Calculated properties

According to DFT-PBEsol, Ta<sub>2</sub>NiAl<sub>3</sub> (space group R-3m, no. 166) has a minimum optical phonon frequency ω<sub>min</sub> at the Γ point (imaginary modes negative) of 124.4 cm-1, a basal-plane resistivity due to electron-phonon scattering at 300 K of 26.24 μΩ·cm, an e-ph resistivity at 300 K (I ∥ c) of 18.61 μΩ·cm, an electron-phonon coupling constant λ of 0.237 and a conduction-electron mean free path at 300 K of 7.230 nm.